Simulation summary

Formula & Symmetry & Case & Functional & Remark & Oxygen-17 hyperfine interaction tensor eigenvalue closest to zero [MHz] & ¹⁷O principal hyperfine coupling constant (middle by magnitude) [MHz] & Largest-magnitude principal value of the ¹⁷O hyperfine tensor [MHz] & Core-polarization contribution to the ¹⁷O isotropic hyperfine coupling constant [MHz] \\
\hline
α-aluminum oxide & No. 167 & Os_Al, charge +1, spin 1, about C1 symmetry, nucleus: O with 3 Al at 1.85 to 2.00 Å and 1 Os at 1.98 Å, 1.98 Å from the atom with the most spin & HSE06 & not fully relaxed & 2.48 & 4.11 & -13.8 & 3.68 \\
monoclinic hafnia & No. 14 & (Sn_Hf + N_O) complex, charge 0, spin 1/2, on the O site with 3 Hf at a mean 2.08 Å, about C1 symmetry, nucleus: O with 4 Hf at 2.13 to 2.25 Å, 2.98 Å from the atom with the most spin & HSE06 & this charge is never the stable one & -2.37 & -2.42 & -9.15 & 1.58 \\
monoclinic zirconium dioxide & No. 14 & (N_O + N_O) complex, charge -1, spin 1/2, on the O site with 4 Zr at a mean 2.21 Å and the O site with 4 Zr at a mean 2.21 Å, about Ci symmetry, nucleus: O with 4 Zr at 2.15 to 2.30 Å, 2.79 Å from the atom with the most spin, mean of 2 alike & HSE06 & this charge is never the stable one & -1.00 & -1.04 & -8.16 & 1.76 \\
monoclinic gallium(III) oxide & - & Te_O, charge +1, spin 1/2, on the O site with 3 Ga at a mean 1.91 Å, about Cs symmetry, nucleus: O with 3 Ga at 1.85 to 1.94 Å, 3.26 Å from the atom with the most spin, mean of 2 alike & HSE06 & this charge is never the stable one & -13.1 & -13.2 & -25.9 & 3.16 \\
HZO (HfZrO4) & No. 7 & (V_O + W_Hf) complex, polar orthorhombic phase, Hf and Zr in alternate (001) planes, charge -1, spin 1/2, on the O site with 1 Hf and 2 Zr at a mean 2.11 Å, about C1 symmetry, nucleus: O with 1 Hf at 2.06 Å, 1 W at 2.06 Å and 1 Zr at 2.26 Å, 2.06 Å from the atom with the most spin & HSE06 & this charge is never the stable one; the ground state is unsure & 4.32 & 5.13 & -15.5 & 3.42 \\
α-quartz SiO2 & P3221 & S on O's site next to Zr on Si's site, charge +3, spin 1/2, about C1 symmetry, nucleus: O with 1 S at 1.58 Å and 1 Si at 1.74 Å, 1.58 Å from the atom with the most spin & HSE06 & - & 9.60 & 10.4 & -82.4 & 25.4 \\